DFT results

compound & system & method & remark & result \\
\hline
gas-phase proton-transfer reaction MoH(O)2I + H2 → MoH2(O)2 + HI & - & collision-limit rate theory on ωB97M-V//ωB97X-D3(BJ) & this method missed its lab check on rates; no saddle was found, and the real rate may be far lower & log₁₀ of the upper-bound fraction of reactive collisions at 100 °C (infinite-pressure limit) -17.8; log₁₀ of the upper-bound fraction of reactive collisions at 200 °C (infinite-pressure limit) -14.0; log₁₀ of the upper-bound fraction of reactive collisions at 300 °C (infinite-pressure limit) -11.6; log₁₀ of the upper-bound fraction of reactive collisions at 400 °C (infinite-pressure limit) -9.9 \\
the gas-phase protolysis ScH2Br + H2 → ScH3 + HBr & - & collision-limit rate theory on ωB97M-V//ωB97X-D3(BJ) & this method missed its lab check on rates; no saddle was found, and the real rate may be far lower & log₁₀ of the upper-bound fraction of reactive collisions at 100 °C (infinite-pressure limit) -30.2; log₁₀ of the upper-bound fraction of reactive collisions at 200 °C (infinite-pressure limit) -23.9; log₁₀ of the upper-bound fraction of reactive collisions at 300 °C (infinite-pressure limit) -19.8; log₁₀ of the upper-bound fraction of reactive collisions at 400 °C (infinite-pressure limit) -16.9 \\
gas-phase ligand exchange Ti(N(CH3)2)2Cl2 + AlCl3 → Ti(N(CH3)2)Cl3 + Al(N(CH3)2)Cl2 & - & collision-limit rate theory on ωB97M-V//ωB97X-D3(BJ) & not checked against measurements; no saddle was found, and the real rate may be far lower; the pair may be trapped as a complex & log₁₀ of the upper-bound fraction of reactive collisions at 100 °C (infinite-pressure limit) -0.5; log₁₀ of the upper-bound fraction of reactive collisions at 200 °C (infinite-pressure limit) -0.4; log₁₀ of the upper-bound fraction of reactive collisions at 300 °C (infinite-pressure limit) -0.4; log₁₀ of the upper-bound fraction of reactive collisions at 400 °C (infinite-pressure limit) -0.3 \\
gas-phase proton-transfer reaction TaH(CH3)3Cl + H2 → TaH2(CH3)3 + HCl & - & collision-limit rate theory on ωB97M-V//ωB97X-D3(BJ) & this method missed its lab check on rates; no saddle was found, and the real rate may be far lower & log₁₀ of the upper-bound fraction of reactive collisions at 100 °C (infinite-pressure limit) -21.5; log₁₀ of the upper-bound fraction of reactive collisions at 200 °C (infinite-pressure limit) -16.7; log₁₀ of the upper-bound fraction of reactive collisions at 300 °C (infinite-pressure limit) -13.6; log₁₀ of the upper-bound fraction of reactive collisions at 400 °C (infinite-pressure limit) -11.4 \\
gas-phase protolysis Co(acac)2 + (CH3)2NNH2 → Co(CH3N(CH3)NH)(acac) + Hacac & Hacac: acetylacetone (enol), acac: acetylacetonate & collision-limit rate theory on ωB97M-V//ωB97X-D3(BJ) & this method missed its lab check on rates; no saddle was found, and the real rate may be far lower; a ground state's spin is unsure & log₁₀ of the upper-bound fraction of reactive collisions at 100 °C (infinite-pressure limit) -17.2; log₁₀ of the upper-bound fraction of reactive collisions at 200 °C (infinite-pressure limit) -13.3; log₁₀ of the upper-bound fraction of reactive collisions at 300 °C (infinite-pressure limit) -10.7; log₁₀ of the upper-bound fraction of reactive collisions at 400 °C (infinite-pressure limit) -8.9 \\
gas-phase ligand exchange between ScHBr2 and SiH4 to form ScH2Br and SiH3Br & - & collision-limit rate theory on ωB97M-V//ωB97X-D3(BJ) & not checked against measurements; no saddle was found, and the real rate may be far lower & log₁₀ of the upper-bound fraction of reactive collisions at 100 °C (infinite-pressure limit) -18.9; log₁₀ of the upper-bound fraction of reactive collisions at 200 °C (infinite-pressure limit) -14.7; log₁₀ of the upper-bound fraction of reactive collisions at 300 °C (infinite-pressure limit) -12.0; log₁₀ of the upper-bound fraction of reactive collisions at 400 °C (infinite-pressure limit) -10.1 \\
Al(CH3)2 + GeH3Cl abstraction channel of the gas-phase Al(CH3)2Cl + GeH3 reaction & - & collision-limit rate theory on ωB97M-V//ωB97X-D3(BJ) & no saddle was found, and the real rate may be far lower & log₁₀ of the upper-bound fraction of reactive collisions at 100 °C (infinite-pressure limit) -16.4; log₁₀ of the upper-bound fraction of reactive collisions at 200 °C (infinite-pressure limit) -12.9; log₁₀ of the upper-bound fraction of reactive collisions at 300 °C (infinite-pressure limit) -10.7; log₁₀ of the upper-bound fraction of reactive collisions at 400 °C (infinite-pressure limit) -9.1 \\
gas-phase proton-transfer reaction Zr(NH2)F3 + NH3 → Zr(NH2)2F2 + HF & - & collision-limit rate theory on ωB97M-V//ωB97X-D3(BJ) & this method missed its lab check on rates; no saddle was found, and the real rate may be far lower & log₁₀ of the upper-bound fraction of reactive collisions at 100 °C (infinite-pressure limit) -16.1; log₁₀ of the upper-bound fraction of reactive collisions at 200 °C (infinite-pressure limit) -12.7; log₁₀ of the upper-bound fraction of reactive collisions at 300 °C (infinite-pressure limit) -10.5; log₁₀ of the upper-bound fraction of reactive collisions at 400 °C (infinite-pressure limit) -8.9 \\
gas-phase ligand exchange Cu(P(CH3)3)Cp + AlH3 → CuH(P(CH3)3) + AlH2Cp & - & collision-limit rate theory on ωB97M-V//ωB97X-D3(BJ) & not checked against measurements; no saddle was found, and the real rate may be far lower; one step's saddle wasn't found in DFT & log₁₀ of the upper-bound fraction of reactive collisions at 200 °C (infinite-pressure limit) -2.6; log₁₀ of the upper-bound fraction of reactive collisions at 300 °C (infinite-pressure limit) -1.9; log₁₀ of the upper-bound fraction of reactive collisions at 400 °C (infinite-pressure limit) -1.5 \\
the gas-phase silylation YCl3 + SiHCl3 → Y(SiCl3)Cl2 + HCl & - & collision-limit rate theory on ωB97M-V//ωB97X-D3(BJ) & not checked against measurements; no saddle was found, and the real rate may be far lower; a species has a lower isomer; an atom bridges the metal and another atom in the product & log₁₀ of the upper-bound fraction of reactive collisions at 100 °C (infinite-pressure limit) -21.0; log₁₀ of the upper-bound fraction of reactive collisions at 200 °C (infinite-pressure limit) -16.6; log₁₀ of the upper-bound fraction of reactive collisions at 300 °C (infinite-pressure limit) -13.8; log₁₀ of the upper-bound fraction of reactive collisions at 400 °C (infinite-pressure limit) -11.9 \\
gas-phase protolysis Co(tmeda)Cl2 + H2O2 → Co(tmeda)(OOH)Cl + HCl & tmeda: tetramethylethylenediamine & collision-limit rate theory on ωB97M-V//ωB97X-D3(BJ) & this method missed its lab check on rates; no saddle was found, and the real rate may be far lower & log₁₀ of the upper-bound fraction of reactive collisions at 100 °C (infinite-pressure limit) -10.4; log₁₀ of the upper-bound fraction of reactive collisions at 200 °C (infinite-pressure limit) -8.3; log₁₀ of the upper-bound fraction of reactive collisions at 300 °C (infinite-pressure limit) -7.0; log₁₀ of the upper-bound fraction of reactive collisions at 400 °C (infinite-pressure limit) -6.0 \\